DFT results

Calculations on the (010) surface of HfTi2Si3C6 [Cm] (9.7 Å film) with GGA-PBEsol yield a VBM depth below vacuum of 4.4 eV.
With GGA-PBEsol, we obtain for a neutral Ti vacancy (site 2 of 2) in Sr5ZrTi4O15 [R-3m] (25-atom cell) a net spin magnetisation per cell of 3.998 Bohr magnetons and a maximum atom-resolved spin moment of 0.450 Bohr magnetons.